Simulation summary

Mg4AgIn3 in P4/mmm, no. 123 by r2SCAN => EFG tensor eigenvalue V_zz for Ag 3.33 ×10²¹ V/m², (V_xx − V_yy)/V_zz at the Ag site 0.00